Task: estimate the r2SCAN+U result for monoclinic Fe$_2$O$_8$Rb$_7$ (P2$_1$/c).
Answer: ⟨V$_{Bader}$⟩(Rb) 26.0 Å3, ⟨V$_{Bader}$⟩(Fe) 8.8 Å3 and ⟨V$_{Bader}$⟩(O) 18.1 Å3

Task: estimate the r2SCAN+rVV10 result for Te17Se12 (P1).
Answer: ⟨V$_{Bader}$⟩(Te) 36.3 Å3 and ⟨V$_{Bader}$⟩(Se) 31.8 Å3

Task: estimate the r2SCAN+rVV10 result for monoclinic Cs$_2$Se$_4$UY (P2/m).
Answer: ⟨V$_{Bader}$⟩(Cs) 37.4 Å3, ⟨V$_{Bader}$⟩(Y) 15.7 Å3, ⟨V$_{Bader}$⟩(U) 22.9 Å3 and ⟨V$_{Bader}$⟩(Se) 37.7 Å3

Q: What does DFT (r2SCAN) give for Ru2MoGa (Fm-3m)?
A: The ⟨V$_{Bader}$⟩(Ru) is 16.1 Å3, the ⟨V$_{Bader}$⟩(Mo) is 13.2 Å3 and the ⟨V$_{Bader}$⟩(Ga) is 11.3 Å3.

Q: What does r2SCAN+U give for rhombohedral BiCr$_2$O$_6$Sc (R3)?
A: The ⟨V$_{Bader}$⟩(Bi) is 16.3 Å3, the ⟨V$_{Bader}$⟩(Sc) is 9.0 Å3, the ⟨V$_{Bader}$⟩(Cr) is 7.7 Å3 and the ⟨V$_{Bader}$⟩(O) is 12.0 Å3.

Task: estimate the r2SCAN+U result for perovskite MnO$_3$V.
Answer: ⟨V$_{Bader}$⟩(Mn) 9.5 Å3, ⟨V$_{Bader}$⟩(V) 6.8 Å3 and ⟨V$_{Bader}$⟩(O) 11.2 Å3

Task: estimate the r2SCAN+rVV10 result for monoclinic C$_{13}$H$_{18}$N$_2$O (P2$_1$).
Answer: ⟨V$_{Bader}$⟩(C) 9.1 Å3, ⟨V$_{Bader}$⟩(H) 6.2 Å3, ⟨V$_{Bader}$⟩(O) 19.0 Å3 and ⟨V$_{Bader}$⟩(N) 12.1 Å3

Q: What does DFT (r2SCAN) give for hexagonal NiYZn$_4$ (P-6m2)?
A: The ⟨V$_{Bader}$⟩(Y) is 16.0 Å3, the ⟨V$_{Bader}$⟩(Ni) is 15.5 Å3 and the ⟨V$_{Bader}$⟩(Zn) is 15.8 Å3.

Task: estimate the r2SCAN+rVV10 result for monoclinic La$_2$Na$_3$NpTe$_6$ (C2/m).
Answer: ⟨V$_{Bader}$⟩(Na) 10.3 Å3, ⟨V$_{Bader}$⟩(La) 23.5 Å3, ⟨V$_{Bader}$⟩(Np) 24.0 Å3 and ⟨V$_{Bader}$⟩(Te) 50.3 Å3

Task: estimate the r2SCAN+rVV10 result for triclinic C$_{14}$H$_9$Cl$_3$N$_2$ (P-1).
Answer: ⟨V$_{Bader}$⟩(C) 9.8 Å3, ⟨V$_{Bader}$⟩(H) 6.3 Å3, ⟨V$_{Bader}$⟩(N) 12.9 Å3 and ⟨V$_{Bader}$⟩(Cl) 29.6 Å3

Task: estimate the DFT (r2SCAN) result for orthorhombic EuPdTl$_2$ (Cmcm).
Answer: ⟨V$_{Bader}$⟩(Eu) 21.7 Å3, ⟨V$_{Bader}$⟩(Pd) 22.4 Å3 and ⟨V$_{Bader}$⟩(Tl) 27.8 Å3

Q: What does DFT (r2SCAN) give for NaTm(SO4)2 (P21/m)?
A: The ⟨V$_{Bader}$⟩(Na) is 8.7 Å3, the ⟨V$_{Bader}$⟩(Tm) is 12.0 Å3, the ⟨V$_{Bader}$⟩(S) is 3.3 Å3 and the ⟨V$_{Bader}$⟩(O) is 15.2 Å3.